BaSrO4 (#2) (2 + 2 superlattice) was studied in r2SCAN, where its electron effective mass equals 0.92 electron masses.
AgLaPdPtAl2 (P2/c) (2 + 2 superlattice) was studied in PBEsol, where its volume equals 18.9 Å³ per atom.